Simulation summary

AuICl₄ in C2/c
functional: r2SCAN+rVV10
principal EFG component V_zz at the I site: 195 ×10²¹ V/m²
electric field gradient asymmetry η at the iodine nucleus: 0.02
absolute value of eQV_zz/h at the iodine nucleus: 3250 MHz
highest zero-field quadrupole resonance frequency of the I nuclei: 975 MHz

NiRuSi in Pnma
functional: r2SCAN
principal EFG component V_zz at the Ni site: 2.31 ×10²¹ V/m²
electric field gradient asymmetry η at the nickel nucleus: 0.30
absolute value of eQV_zz/h at the nickel nucleus: 9.06 MHz
highest zero-field quadrupole resonance frequency of the Ni nuclei: 4.60 MHz
principal EFG component V_zz at the Ru site: 3.65 ×10²¹ V/m²
electric field gradient asymmetry η at the ruthenium nucleus: 0.73

C₁₄H₁₄BrN in P1̄
functional: r2SCAN+rVV10
principal EFG component V_zz at the N site: -8.04 ×10²¹ V/m²
electric field gradient asymmetry η at the nitrogen nucleus: 0.07
absolute value of eQV_zz/h at the nitrogen nucleus: 3.97 MHz
highest zero-field quadrupole resonance frequency of the N nuclei: 3.05 MHz
principal EFG component V_zz at the Br site: 73.0 ×10²¹ V/m²
electric field gradient asymmetry η at the bromine nucleus: 0.13

Sc4CoZn in C2/c
functional: r2SCAN
principal EFG component V_zz at the Co site: 6.61 ×10²¹ V/m²
electric field gradient asymmetry η at the cobalt nucleus: 0.91
absolute value of eQV_zz/h at the cobalt nucleus: 67.1 MHz
highest zero-field quadrupole resonance frequency of the Co nuclei: 13.1 MHz
principal EFG component V_zz at the Zn site: -3.42 ×10²¹ V/m²
electric field gradient asymmetry η at the zinc nucleus: 0.46

DyAl2Si2 in P-3m1
functional: r2SCAN
principal EFG component V_zz at the Al site: -0.19 ×10²¹ V/m²
electric field gradient asymmetry η at the aluminum nucleus: 0.00
absolute value of eQV_zz/h at the aluminum nucleus: 0.679 MHz
highest zero-field quadrupole resonance frequency of the Al nuclei: 0.204 MHz
principal EFG component V_zz at the Si site: -0.49 ×10²¹ V/m²
electric field gradient asymmetry η at the silicon nucleus: 0.00

Pd3Te in I-4
functional: r2SCAN
principal EFG component V_zz at the Te site: 3.56 ×10²¹ V/m²
electric field gradient asymmetry η at the tellurium nucleus: 0.87

LaCl2F in C2/c
functional: r2SCAN
principal EFG component V_zz at the La site: -10.8 ×10²¹ V/m²
electric field gradient asymmetry η at the lanthanum nucleus: 0.65
absolute value of eQV_zz/h at the lanthanum nucleus: 54.0 MHz
highest zero-field quadrupole resonance frequency of the La nuclei: 11.0 MHz
principal EFG component V_zz at the Cl site: -5.38 ×10²¹ V/m²
electric field gradient asymmetry η at the chlorine nucleus: 0.56

Sn₃Se₂S₂ in C2/m
functional: r2SCAN+rVV10
principal EFG component V_zz at the Se site: 12.5 ×10²¹ V/m²
electric field gradient asymmetry η at the selenium nucleus: 0.14
principal EFG component V_zz at the S site: -4.73 ×10²¹ V/m²
electric field gradient asymmetry η at the sulfur nucleus: 0.78
absolute value of eQV_zz/h at the sulfur nucleus: 7.93 MHz
highest zero-field quadrupole resonance frequency of the S nuclei: 4.35 MHz

SrCa₄Co₂N₄ in P4/ncc
functional: r2SCAN
principal EFG component V_zz at the N site: 2.02 ×10²¹ V/m²
electric field gradient asymmetry η at the nitrogen nucleus: 0.52
absolute value of eQV_zz/h at the nitrogen nucleus: 0.997 MHz
highest zero-field quadrupole resonance frequency of the N nuclei: 0.876 MHz

RaAc₂ZnS₅ in I4/mcm
functional: r2SCAN+rVV10
principal EFG component V_zz at the Ra site: -9.41 ×10²¹ V/m²
electric field gradient asymmetry η at the radium nucleus: 0.00
principal EFG component V_zz at the Zn site: -2.56 ×10²¹ V/m²
electric field gradient asymmetry η at the zinc nucleus: 0.00
absolute value of eQV_zz/h at the zinc nucleus: 7.56 MHz
highest zero-field quadrupole resonance frequency of the Zn nuclei: 2.27 MHz

GdOs₂Si₂ in I4/mmm
functional: r2SCAN
principal EFG component V_zz at the Gd site: -19.9 ×10²¹ V/m²
electric field gradient asymmetry η at the gadolinium nucleus: 0.00
absolute value of eQV_zz/h at the gadolinium nucleus: 610 MHz
highest zero-field quadrupole resonance frequency of the Gd nuclei: 305 MHz
principal EFG component V_zz at the Si site: 1.95 ×10²¹ V/m²
electric field gradient asymmetry η at the silicon nucleus: 0.00

Sr₂YFe₂AlO₇ in Ima2
functional: r2SCAN+U
principal EFG component V_zz at the Sr site: -3.82 ×10²¹ V/m²
electric field gradient asymmetry η at the strontium nucleus: 0.47
absolute value of eQV_zz/h at the strontium nucleus: 28.2 MHz
highest zero-field quadrupole resonance frequency of the Sr nuclei: 4.62 MHz
principal EFG component V_zz at the Y site: -6.10 ×10²¹ V/m²
electric field gradient asymmetry η at the yttrium nucleus: 0.18

Li₂CaUF₈ in I4̄
functional: r2SCAN+U
principal EFG component V_zz at the Ca site: -0.75 ×10²¹ V/m²
electric field gradient asymmetry η at the calcium nucleus: 0.04
absolute value of eQV_zz/h at the calcium nucleus: 0.741 MHz
highest zero-field quadrupole resonance frequency of the Ca nuclei: 0.159 MHz

Pt2AgB in R-3m
functional: r2SCAN
principal EFG component V_zz at the Ag site: -7.43 ×10²¹ V/m²
electric field gradient asymmetry η at the silver nucleus: 0.00
principal EFG component V_zz at the B site: 0.21 ×10²¹ V/m²
electric field gradient asymmetry η at the boron nucleus: 0.00
absolute value of eQV_zz/h at the boron nucleus: 0.203 MHz
highest zero-field quadrupole resonance frequency of the B nuclei: 0.101 MHz

Mn2Fe3Ga3 in Pmmm
functional: r2SCAN
principal EFG component V_zz at the Mn site: -3.40 ×10²¹ V/m²
electric field gradient asymmetry η at the manganese nucleus: 0.79
absolute value of eQV_zz/h at the manganese nucleus: 27.1 MHz
highest zero-field quadrupole resonance frequency of the Mn nuclei: 7.42 MHz

Ruddlesden-Popper K₃Zn₂F₇
functional: r2SCAN
principal EFG component V_zz at the Zn site: -1.11 ×10²¹ V/m²
electric field gradient asymmetry η at the zinc nucleus: 0.00
absolute value of eQV_zz/h at the zinc nucleus: 3.28 MHz
highest zero-field quadrupole resonance frequency of the Zn nuclei: 0.983 MHz

Ru₂PdAl₃ in Cmmm
functional: r2SCAN
principal EFG component V_zz at the Ru site: -2.65 ×10²¹ V/m²
electric field gradient asymmetry η at the ruthenium nucleus: 0.07
absolute value of eQV_zz/h at the ruthenium nucleus: 29.5 MHz
highest zero-field quadrupole resonance frequency of the Ru nuclei: 8.84 MHz
principal EFG component V_zz at the Pd site: 7.73 ×10²¹ V/m²
electric field gradient asymmetry η at the palladium nucleus: 0.21

Fe4NiRh5 in P4/mmm
functional: r2SCAN
principal EFG component V_zz at the Ni site: -12.6 ×10²¹ V/m²
electric field gradient asymmetry η at the nickel nucleus: 0.00
absolute value of eQV_zz/h at the nickel nucleus: 49.3 MHz
highest zero-field quadrupole resonance frequency of the Ni nuclei: 24.7 MHz

hexagonal Pr(OH)₃
functional: r2SCAN
principal EFG component V_zz at the O site: 13.1 ×10²¹ V/m²
electric field gradient asymmetry η at the oxygen nucleus: 0.05
absolute value of eQV_zz/h at the oxygen nucleus: 8.10 MHz
highest zero-field quadrupole resonance frequency of the O nuclei: 2.43 MHz
principal EFG component V_zz at the H site: 4.57 ×10²¹ V/m²
electric field gradient asymmetry η at the hydrogen nucleus: 0.01

Y2ZnMnO6 in P21/c
functional: r2SCAN+U
principal EFG component V_zz at the Mn site: 1.29 ×10²¹ V/m²
electric field gradient asymmetry η at the manganese nucleus: 0.33
absolute value of eQV_zz/h at the manganese nucleus: 10.3 MHz
highest zero-field quadrupole resonance frequency of the Mn nuclei: 3.03 MHz

Ba₂BiScTi₂O₉ in Cmmm
functional: r2SCAN
principal EFG component V_zz at the Ba site: 2.17 ×10²¹ V/m²
electric field gradient asymmetry η at the barium nucleus: 0.56
absolute value of eQV_zz/h at the barium nucleus: 12.4 MHz
highest zero-field quadrupole resonance frequency of the Ba nuclei: 6.51 MHz
principal EFG component V_zz at the Bi site: -3.50 ×10²¹ V/m²
electric field gradient asymmetry η at the bismuth nucleus: 0.03

Zr₄RhIr in I422
functional: r2SCAN
principal EFG component V_zz at the Zr site: 9.77 ×10²¹ V/m²
electric field gradient asymmetry η at the zirconium nucleus: 0.89
absolute value of eQV_zz/h at the zirconium nucleus: 41.6 MHz
highest zero-field quadrupole resonance frequency of the Zr nuclei: 11.2 MHz
principal EFG component V_zz at the Rh site: -8.92 ×10²¹ V/m²
electric field gradient asymmetry η at the rhodium nucleus: 0.00

Ca₁₁Mg₉Zn₄ in Cmmm
functional: r2SCAN
principal EFG component V_zz at the Zn site: 3.02 ×10²¹ V/m²
electric field gradient asymmetry η at the zinc nucleus: 0.10
absolute value of eQV_zz/h at the zinc nucleus: 8.92 MHz
highest zero-field quadrupole resonance frequency of the Zn nuclei: 2.67 MHz

Na6BaBr8 in Fm-3m
functional: r2SCAN+rVV10
principal EFG component V_zz at the Na site: -0.181 ×10²¹ V/m²
electric field gradient asymmetry η at the sodium nucleus: 0.83
absolute value of eQV_zz/h at the sodium nucleus: 0.454 MHz
highest zero-field quadrupole resonance frequency of the Na nuclei: 0.252 MHz
principal EFG component V_zz at the Ba site: 0.00 ×10²¹ V/m²

AcPdSi₃ in I4mm
functional: r2SCAN
principal EFG component V_zz at the Ac site: 6.41 ×10²¹ V/m²
electric field gradient asymmetry η at the actinium nucleus: 0.00
principal EFG component V_zz at the Pd site: -0.63 ×10²¹ V/m²
electric field gradient asymmetry η at the palladium nucleus: 0.00
absolute value of eQV_zz/h at the palladium nucleus: 10.1 MHz
highest zero-field quadrupole resonance frequency of the Pd nuclei: 3.04 MHz

Mg₁₂Ag₂Ga₅ in C2/m
functional: r2SCAN
principal EFG component V_zz at the Ag site: -1.70 ×10²¹ V/m²
electric field gradient asymmetry η at the silver nucleus: 0.06

Na₄Pu₃HfS₈ in R3̄m
functional: r2SCAN
principal EFG component V_zz at the Hf site: -1.64 ×10²¹ V/m²
electric field gradient asymmetry η at the hafnium nucleus: 0.00
absolute value of eQV_zz/h at the hafnium nucleus: 133 MHz
highest zero-field quadrupole resonance frequency of the Hf nuclei: 28.6 MHz

Rb₂Np₂SnSe₆ in C2/m
functional: r2SCAN+rVV10
principal EFG component V_zz at the Rb site: -3.89 ×10²¹ V/m²
electric field gradient asymmetry η at the rubidium nucleus: 0.41
absolute value of eQV_zz/h at the rubidium nucleus: 12.6 MHz
highest zero-field quadrupole resonance frequency of the Rb nuclei: 6.45 MHz
principal EFG component V_zz at the Sn site: -1.75 ×10²¹ V/m²
electric field gradient asymmetry η at the tin nucleus: 0.37

NbWPd in P4/nmm
functional: r2SCAN
principal EFG component V_zz at the Nb site: 1.24 ×10²¹ V/m²
electric field gradient asymmetry η at the niobium nucleus: 0.00
absolute value of eQV_zz/h at the niobium nucleus: 9.58 MHz
highest zero-field quadrupole resonance frequency of the Nb nuclei: 1.60 MHz
principal EFG component V_zz at the W site: -5.70 ×10²¹ V/m²
electric field gradient asymmetry η at the tungsten nucleus: 0.00

ordered LaAu₂Sn₀.₅Ge₁.₅ in P4̄m2
functional: r2SCAN
principal EFG component V_zz at the La site: 4.26 ×10²¹ V/m²
electric field gradient asymmetry η at the lanthanum nucleus: 0.25
absolute value of eQV_zz/h at the lanthanum nucleus: 21.2 MHz
highest zero-field quadrupole resonance frequency of the La nuclei: 4.52 MHz
principal EFG component V_zz at the Sn site: -14.8 ×10²¹ V/m²
electric field gradient asymmetry η at the tin nucleus: 0.00

LaPdCuIn in R3m
functional: r2SCAN
principal EFG component V_zz at the La site: -5.01 ×10²¹ V/m²
electric field gradient asymmetry η at the lanthanum nucleus: 0.00
absolute value of eQV_zz/h at the lanthanum nucleus: 25.0 MHz
highest zero-field quadrupole resonance frequency of the La nuclei: 5.35 MHz
principal EFG component V_zz at the Pd site: 9.65 ×10²¹ V/m²
electric field gradient asymmetry η at the palladium nucleus: 0.00

CaCuGa2Al in I-4m2
functional: r2SCAN
principal EFG component V_zz at the Al site: -1.00 ×10²¹ V/m²
electric field gradient asymmetry η at the aluminum nucleus: 0.00
absolute value of eQV_zz/h at the aluminum nucleus: 3.56 MHz
highest zero-field quadrupole resonance frequency of the Al nuclei: 1.07 MHz